- cubic NaCaP (F4̄3m): r²SCAN volume per atom 26 Å³/atom